DFT results

crystal  space group  theory  result
Hg2Se2Br  P-1, No. 2  r²SCAN+rVV10  mean Bader atomic volume of mercury 25.2 Å3; mean Bader atomic volume of selenium 27.6 Å3; mean Bader atomic volume of bromine 34.0 Å3
Zn3NiCa2Ge4  P-4m2, No. 115  DFT (r2SCAN)  mean Bader atomic volume of calcium 14.1 Å3; mean Bader atomic volume of nickel 16.0 Å3; mean Bader atomic volume of zinc 16.4 Å3; mean Bader atomic volume of germanium 22.4 Å3
Rh2Sc4Y  P2_1/m, No. 11  DFT (r2SCAN)  mean Bader atomic volume of yttrium 18.9 Å3; mean Bader atomic volume of scandium 15.5 Å3; mean Bader atomic volume of rhodium 36.1 Å3
hexagonal erbium disilicide  -  DFT (r2SCAN)  mean Bader atomic volume of erbium 15.7 Å3; mean Bader atomic volume of silicon 19.9 Å3
CrNaGe2Cl8  P-1, No. 2  r²SCAN+U+rVV10  mean Bader atomic volume of sodium 9.5 Å3; mean Bader atomic volume of chromium 9.2 Å3; mean Bader atomic volume of germanium 19.1 Å3; mean Bader atomic volume of chlorine 29.4 Å3
MgCuZn11  C2/m  DFT (r2SCAN)  mean Bader atomic volume of magnesium 6.9 Å3; mean Bader atomic volume of copper 14.1 Å3; mean Bader atomic volume of zinc 15.4 Å3
Sn3Y10Te3  P-62m, No. 189  DFT (r2SCAN)  mean Bader atomic volume of yttrium 20.6 Å3; mean Bader atomic volume of tin 41.5 Å3; mean Bader atomic volume of tellurium 38.8 Å3
Sn2Al3RhY3  P-62m, No. 189  DFT (r2SCAN)  mean Bader atomic volume of yttrium 16.4 Å3; mean Bader atomic volume of rhodium 32.4 Å3; mean Bader atomic volume of aluminum 14.3 Å3; mean Bader atomic volume of tin 35.7 Å3
Au2ZnIn  P4mm  DFT (r2SCAN)  mean Bader atomic volume of gold 21.8 Å3; mean Bader atomic volume of zinc 13.4 Å3; mean Bader atomic volume of indium 16.9 Å3
Au5Mg4Sc  P4/mmm, No. 123  DFT (r2SCAN)  mean Bader atomic volume of scandium 10.6 Å3; mean Bader atomic volume of magnesium 5.8 Å3; mean Bader atomic volume of gold 29.1 Å3
KCsO  R3m, No. 160  r²SCAN+rVV10  mean Bader atomic volume of cesium 38.1 Å3; mean Bader atomic volume of potassium 21.6 Å3; mean Bader atomic volume of oxygen 20.9 Å3
BaZrSe2S  P4/mmm  r²SCAN+rVV10  mean Bader atomic volume of barium 29.0 Å3; mean Bader atomic volume of zirconium 12.5 Å3; mean Bader atomic volume of selenium 33.3 Å3; mean Bader atomic volume of sulfur 29.6 Å3
AgNaSbBr6  P312, No. 149  r²SCAN+rVV10  mean Bader atomic volume of sodium 9.8 Å3; mean Bader atomic volume of silver 19.4 Å3; mean Bader atomic volume of antimony 18.0 Å3; mean Bader atomic volume of bromine 37.1 Å3
Bi3O4F  C2, No. 5  DFT (r2SCAN)  mean Bader atomic volume of bismuth 21.1 Å3; mean Bader atomic volume of oxygen 15.0 Å3; mean Bader atomic volume of fluorine 17.6 Å3
Ca2Mg3Zn  P63/mmc  DFT (r2SCAN)  mean Bader atomic volume of calcium 17.5 Å3; mean Bader atomic volume of magnesium 23.2 Å3; mean Bader atomic volume of zinc 49.6 Å3
C8H11NO3S2  P-1, No. 2  r²SCAN+rVV10  mean Bader atomic volume of carbon 8.8 Å3; mean Bader atomic volume of hydrogen 6.2 Å3; mean Bader atomic volume of oxygen 14.2 Å3; mean Bader atomic volume of nitrogen 9.7 Å3; mean Bader atomic volume of sulfur 27.1 Å3
Ba2H3At  P-3m1  DFT (r2SCAN)  mean Bader atomic volume of barium 27.5 Å3; mean Bader atomic volume of hydrogen 13.0 Å3; mean Bader atomic volume of astatine 53.2 Å3
Y2ZrZn  P4/mmm  DFT (r2SCAN)  mean Bader atomic volume of yttrium 19.2 Å3; mean Bader atomic volume of zirconium 34.9 Å3; mean Bader atomic volume of zinc 27.9 Å3
FeBON  Pmc2_1, No. 26  DFT (r2SCAN)  mean Bader atomic volume of iron 9.8 Å3; mean Bader atomic volume of boron 1.4 Å3; mean Bader atomic volume of oxygen 9.8 Å3; mean Bader atomic volume of nitrogen 11.2 Å3
RhVP  Pnma, No. 62  DFT (r2SCAN)  mean Bader atomic volume of vanadium 10.1 Å3; mean Bader atomic volume of rhodium 15.3 Å3; mean Bader atomic volume of phosphorus 14.5 Å3
YIrGe  P4/nmm  DFT (r2SCAN)  mean Bader atomic volume of yttrium 16.5 Å3; mean Bader atomic volume of iridium 19.9 Å3; mean Bader atomic volume of germanium 22.3 Å3
Bi4(P2Se6)3  P21/c  r²SCAN+rVV10  mean Bader atomic volume of bismuth 23.7 Å3; mean Bader atomic volume of phosphorus 14.7 Å3; mean Bader atomic volume of selenium 31.5 Å3
SnZnPt6  P4/mmm, No. 123  DFT (r2SCAN)  mean Bader atomic volume of platinum 16.8 Å3; mean Bader atomic volume of zinc 9.8 Å3; mean Bader atomic volume of tin 13.3 Å3
PbPaCl6  C2/m  r²SCAN+rVV10  mean Bader atomic volume of lead 24.4 Å3; mean Bader atomic volume of protactinium 19.6 Å3; mean Bader atomic volume of chlorine 33.6 Å3
GaNi9Sb2  P4/mmm, No. 123  DFT (r2SCAN)  mean Bader atomic volume of nickel 11.3 Å3; mean Bader atomic volume of gallium 11.3 Å3; mean Bader atomic volume of antimony 15.9 Å3
Pd2NiSc3  P-3m1, No. 164  DFT (r2SCAN)  mean Bader atomic volume of scandium 10.9 Å3; mean Bader atomic volume of nickel 20.9 Å3; mean Bader atomic volume of palladium 24.7 Å3
Pb3Pt2RhLaCa2  Amm2, No. 38  DFT (r2SCAN)  mean Bader atomic volume of calcium 13.7 Å3; mean Bader atomic volume of lanthanum 21.1 Å3; mean Bader atomic volume of rhodium 21.9 Å3; mean Bader atomic volume of platinum 29.9 Å3; mean Bader atomic volume of lead 27.2 Å3
Hg3AsS4Cl  P6_3mc, No. 186  DFT (r2SCAN)  mean Bader atomic volume of mercury 23.8 Å3; mean Bader atomic volume of arsenic 22.8 Å3; mean Bader atomic volume of sulfur 25.5 Å3; mean Bader atomic volume of chlorine 30.1 Å3
AcAlSeO6  P312  DFT (r2SCAN)  mean Bader atomic volume of aluminum 3.2 Å3; mean Bader atomic volume of actinium 22.2 Å3; mean Bader atomic volume of selenium 6.3 Å3; mean Bader atomic volume of oxygen 13.7 Å3
Zn2AsPO7  Cm  DFT (r2SCAN)  mean Bader atomic volume of zinc 9.5 Å3; mean Bader atomic volume of arsenic 7.1 Å3; mean Bader atomic volume of phosphorus 2.7 Å3; mean Bader atomic volume of oxygen 13.8 Å3
BaSn2Te4  I422  r²SCAN+rVV10  mean Bader atomic volume of barium 28.9 Å3; mean Bader atomic volume of tin 25.9 Å3; mean Bader atomic volume of tellurium 44.6 Å3
La2O4  C2/m, No. 12  DFT (r2SCAN)  mean Bader atomic volume of lanthanum 18.6 Å3; mean Bader atomic volume of oxygen 14.0 Å3